Simulation summary

r²SCAN ΔSCF on r²SCAN+rVV10 geometries gives a C atom (bonded to 3 H and N; C-N 1.50 Å) of intact adsorbed Hf(NEtMe)4 on dried amorphous SiO2, with strained, exposed Si and 1.4 free OH per nm² (coverage 0.69 per nm²) (remark: its lab check passed, but had no case like this; one small patch, and a learned potential made the glass; the surface is metastable, as it has a lower form; at best metastable, as a reacted form is lower) an EB(C 1s) (adsorbate-free surface E_vac = 0, calibrated to one experimental line) of 291.62 eV.